Calculated properties

1. Cs2NaInF6:Cr³⁺: VASP and PySCF (embedded CASSCF) ²E energy 2.444 eV, E_abs(⁴A_2 → ⁴T_2) 1.712 eV, emission transition energy 1.362 eV
2. Cs2NaScCl6:Cr³⁺: embedded-cluster CASCI(3,5) on r2SCAN orbitals ²E energy 1.724 eV, E_abs(⁴A_2 → ⁴T_2) 1.374 eV, emission transition energy 1.048 eV
3. molybdenum(III) impurity in Cs2KInCl6 at a pressure of 4 gigapascals: embedded-cluster CASCI(3,5) on r2SCAN orbitals ²E energy 1.250 eV, E_abs(⁴A_2 → ⁴T_2) 2.856 eV, ⁴T_2 Stokes shift 0.503 eV, emission transition energy 1.250 eV
4. chromium(III) impurity in Rb2NaGaF6 at a pressure of 7 gigapascals: VASP and PySCF (embedded CASSCF) ²E energy 2.441 eV, E_abs(⁴A_2 → ⁴T_2) 1.911 eV, ⁴T_2 Stokes shift 0.291 eV, emission transition energy 1.620 eV
5. Cr³⁺-doped Rb2NaAlF6: embedded-cluster CASCI(3,5) on r2SCAN orbitals ²E energy 1.969 eV, E_abs(⁴A_2 → ⁴T_2) 1.752 eV, emission transition energy 1.419 eV
6. chromium(III) impurity in Cs2KGaF6 at a pressure of 1 gigapascals: our DFT code and PySCF (periodic CASCI) ²E energy 1.958 eV, ⁴T_2 Stokes shift 0.455 eV, emission transition energy 1.403 eV
7. molybdenum(III) impurity in Cs2NaInBr6 at a pressure of 1 gigapascals: embedded-cluster CASCI(3,5) on r2SCAN orbitals ²E energy 1.219 eV, E_abs(⁴A_2 → ⁴T_2) 2.388 eV, ⁴T_2 Stokes shift 0.484 eV, emission transition energy 1.219 eV
8. Cr³⁺-doped K2NaAlF6: our DFT code and PySCF (periodic CASCI) ²E energy 1.958 eV, E_abs(⁴A_2 → ⁴T_2) 1.910 eV, emission transition energy 1.541 eV